DFT results

formula	space group	theory	R(450 nm) [%]	R(550 nm) [%]	R(633 nm) [%]	R(650 nm) [%]
Mg₂In	No. 189	r²SCAN	83	81	80	79